Calculated properties

According to PBE+rVV10L, ordered Si0.125Ge0.875 [Cm] has a calculated bandgap energy of 0.00 eV. As measured, BaTiO3 (perovskite) has a band gap of 3.2 eV (approximate, undoped). At the GW (G0W0@LDA) level, rhombohedral BTO shows a calculated bandgap energy of 3.94 eV. At the HSE06@PBE level, In5AlN6 [Cm] shows a calculated bandgap energy of 1.10 eV. At the WC level, PtRu3 [R-3m] shows a calculated bandgap energy of 0.00 eV.